DFT results

Bi2PdO4 (I4cm), after r2SCAN structural relaxation
functional: PBEsol + Boltzmann transport with a constant relaxation time
remark: the same calculation in r2SCAN missed its lab check on Hall coefficients for a constant mean free path; it has a gap, or nearly one, in some functional, so may be no metal
ordinary low-field Hall coefficient R_H for B ∥ a at 295 K (negative for electrons): 12.0 ×10⁻¹⁰ m³/C
R_H (ordinary, B → 0, B ∥ c, T = 295 K, negative if electron-like): -34.6 ×10⁻¹⁰ m³/C
directionally averaged low-field Hall coefficient R_0 at T = 295 K: -3.55 ×10⁻¹⁰ m³/C

NaTl-type LiZn (Fd-3m)
functional: PBEsol + Boltzmann transport with electron-phonon scattering
remark: the same calculation in r2SCAN missed its lab check on Hall coefficients for a constant mean free path
295 K ordinary Hall coeff. (low field, − for electrons, + for holes): 1.08 ×10⁻¹⁰ m³/C
295 K carrier Hall mobility (phonon scattering only): 15 cm² V⁻¹ s⁻¹

cubic CsAuCl3, after r2SCAN structural relaxation
functional: r2SCAN+SOC + Boltzmann transport with a constant mean free path
remark: the same calculation in r2SCAN missed its lab check; without dispersion, so weakly bound layers or chains may lie too far apart
295 K ordinary Hall coeff. (low field, − for electrons, + for holes): 4.98 ×10⁻¹⁰ m³/C

C15 SrPd2, after r2SCAN structural relaxation
functional: r2SCAN+SOC + Boltzmann transport with a constant relaxation time
remark: the same calculation in r2SCAN missed its lab check on Hall coefficients for a constant mean free path; the mean Hall coefficient's sign depends on the scattering that is assumed
295 K ordinary Hall coeff. (low field, − for electrons, + for holes): 0.359 ×10⁻¹⁰ m³/C

koutekite (Cu5As2), relaxed using the r2SCAN functional, c the shortest axis and b the longest
functional: r2SCAN + Boltzmann transport with a constant relaxation time
remark: this method missed its lab check on Hall coefficients for a constant mean free path
ordinary low-field Hall coefficient R_H for B ∥ a at 295 K (negative for electrons): 0.771 ×10⁻¹⁰ m³/C
295 K ordinary Hall coeff. (low field, B along b, − for electrons, + for holes): 0.719 ×10⁻¹⁰ m³/C
R_H (ordinary, B → 0, B ∥ c, T = 295 K, negative if electron-like): 1.23 ×10⁻¹⁰ m³/C
directionally averaged low-field Hall coefficient R_0 at T = 295 K: 0.908 ×10⁻¹⁰ m³/C

Li5Sn2 (R-3m), r2SCAN structure
functional: PBEsol + Boltzmann transport with a constant mean free path
remark: the same calculation in r2SCAN missed its lab check
ordinary low-field Hall coefficient R_H for B ∥ a at 295 K (negative for electrons): 3.04 ×10⁻¹⁰ m³/C
R_H (ordinary, B → 0, B ∥ c, T = 295 K, negative if electron-like): 2.23 ×10⁻¹⁰ m³/C
directionally averaged low-field Hall coefficient R_0 at T = 295 K: 2.77 ×10⁻¹⁰ m³/C

HfSb (Cmcm), structure optimized with r2SCAN, axes chosen so that c > b > a
functional: r2SCAN+SOC + Boltzmann transport with a constant mean free path
remark: the same calculation in r2SCAN missed its lab check; the mean Hall coefficient's sign depends on the scattering that is assumed
ordinary low-field Hall coefficient R_H for B ∥ a at 295 K (negative for electrons): 0.571 ×10⁻¹⁰ m³/C
295 K ordinary Hall coeff. (low field, B along b, − for electrons, + for holes): 7.10 ×10⁻¹⁰ m³/C
R_H (ordinary, B → 0, B ∥ c, T = 295 K, negative if electron-like): 2.61 ×10⁻¹⁰ m³/C
directionally averaged low-field Hall coefficient R_0 at T = 295 K: 3.43 ×10⁻¹⁰ m³/C

Ni3Sn4 (C2/m), r²SCAN geometry, b < c < a setting
functional: HSE06 + Boltzmann transport with a constant mean free path
remark: the same calculation in r2SCAN missed its lab check; so anisotropic that a polycrystal's value can lie far from the mean
directionally averaged low-field Hall coefficient R_0 at T = 295 K: 3.29 ×10⁻¹⁰ m³/C